Computed values

tetragonal LaCoSn6 (space group P4/mmm) / r2SCAN+rVV10 / DOS within ~0.2 eV of EF: 0.884 states/eV per atom
hexagonal Y3MnAl3Ga2 (space group P-62m), using the Y3MnAl3Si2 cell parameters / optPBE-vdW / DOS within ~0.2 eV of EF: 0.512 states/eV per atom / spin polarization near the Fermi level: -44.83 % / largest on-site spin moment: 2.550 μ_B